- rhombohedral SrGe(BO3)2 (R-3): r²SCAN+rVV10 atomic volume 11 A^3/atom
- orthorhombic VO2F (P212121): r²SCAN+rVV10 atomic volume 12 A^3/atom